[r2SCAN+U] BaLuFe4O7 (space group #4): elastic constant (C46) = -2.7 GPa
[r2SCAN+U] CrTaO4 (space group #12): elastic constant (C11) = 306 GPa, elastic constant (C12) = 120 GPa, elastic constant (C13) = 107 GPa, elastic constant (C22) = 407 GPa, elastic constant (C23) = 78.9 GPa, elastic constant (C33) = 386 GPa